Computed values

Formula, System, Functional, Remark, VRH bulk modulus [GPa], Polycrystalline shear modulus in the Hill approximation [GPa]
polar orthorhombic (Pca21) HfO2 with Cd on 9.38% of the cation sites and compensating vacancies on 4.69% of the O sites, "stress-free, one quasi-random Hf29Cd3O61 cell", PBEsol, not checked against measurements, 202, 87